First-principles data

At the DFT-r2SCAN level, an O atom (bonded to 2 In and 1 Zn; 3.94 Å from the defect) at interstitial H (charge -1; as H on metal; nearest metals In at 1.8 Å, Zn at 2.1 Å, In at 2.8 Å, Ga at 3.1 Å and Zn at 3.3 Å) in a-InGaZnO4 cooled at a rate of 270 × 10¹² K/s (remark: such values missed their lab check; a learned potential made the glass; usually not the lowest form at this charge; includes a lasting rearrangement of the glass) shows a ¹⁷O quadrupole coupling constant (C_Q) of 5.21 MHz and a quadrupolar asymmetry of 0.72.